r2SCAN meta-GGA predicts that Cu₃GeMg₂ in P6₃/mmc, No. 194 has a Cu 3d orbital occupancy per atom of 9.8, a mean energy of the filled copper 3d states measured from the Fermi level of -3.53 eV, a Ge 4s orbital occupancy per atom of 1.6, a mean energy of the filled germanium 4s states measured from the Fermi level of -9.25 eV, a Ge 4p orbital occupancy per atom of 4.0 and a mean energy of the filled germanium 4p states measured from the Fermi level of -3.84 eV.

r2SCAN meta-GGA predicts that CeEuNi2Sn4 in Amm2 has a Sn 5p projected DOS at the Fermi level (states/eV per Sn atom) of 0.27.